DFT results

crystal & space group & case & method & bond length H-W (at the defect) [Å] \\
\hline
monoclinic hafnium(IV) oxide & P2₁/c & W_Hf-Hᵢ associate, C1 geometry, q = -1 & HSE06 at r2SCAN's lattice & 1.646 \\